Computed values

| crystal | functional | shortest interfacial C–Si bond, adsorbate C to surface Si [Å] | shortest interfacial O–Si bond, adsorbate O to surface Si [Å] | shortest interfacial C–Ni bond, adsorbate C to surface Ni [Å] | shortest bond from adsorbate Si to surface Si [Å] | maximum C–C bond distance in the adsorbate [Å] | max. C-O bond length (adsorbate) [Å] |
|---|---|---|---|---|---|---|---|
| SiCl2OC(CH3)(CHC(CH3)(O)) adsorbed on Ni/Si-terminated NiSi(010) (axes b < a < c) | rev-vdW-DF2 | 2.03 | 1.68 | 2.27 | 2.32 | 1.53 | 1.44 |